aqueous [Co(C4H5O6)(H2O)4]²⁺, octahedral, singlet, ligand bound by 1 alcohol OH and 1 carboxyl O, protonated at alcohol O, carboxyl O and coordinated alcohol O; ligand, in any protonation state: L-tartrate by B3LYP-D4/C-PCM with no outer waters -> O-H bond distance (most positive H) 0.976 Å, ZPVE 554.4 kJ/mol, CN_Co 6
uncharged aqueous species [WO(H2PO4)(OH)2(H2O)2], distorted octahedral, doublet, ligand bound by 1 phosphoryl O, protonated at phosphoryl O ×2; ligand, in any protonation state: phosphate by B3LYP-D4/C-PCM with no outer waters -> O-H bond distance (most positive H) 0.974 Å, ZPVE 312.0 kJ/mol, CN_W 6